[r²SCAN] tetragonal ReO2 (rhenium dioxide) in P42/mnm, #136: crystal density = 11.18 g/cc, ΔE vs. competing phases = 145 meV per atom, cohesive energy E_c = 5.91 eV/atom, total DOS at the Fermi energy = 0.39 per eV per atom [experiment: ReO2 (orthorhombic, Pbcn): density 11.4 g/cm³ (298 K)]
[optB86b-vdW] rhombohedral P (phosphorus) in R-3m, #166: crystal density = 3.03 g/cc, total DOS at the Fermi energy = 0.408 per eV per atom [experiment: P (yellow (white) phosphorus, I-43m): density 1.82 g/cm³ (293 K)]
[r²SCAN] orthorhombic Ca2F7Pu in Immm, #71: crystal density = 5.82 g/cc, ΔE vs. competing phases = 91 meV per atom, cohesive energy E_c = 5.49 eV/atom
[r²SCAN] LiMnCrF6 in R3: crystal density = 3.42 g/cc, ΔE vs. competing phases = 61 meV per atom, cohesive energy E_c = 4.53 eV/atom [experiment: LiMnCrF6 (trigonal, P321): density 3.698 g/cm³ (X-ray density)]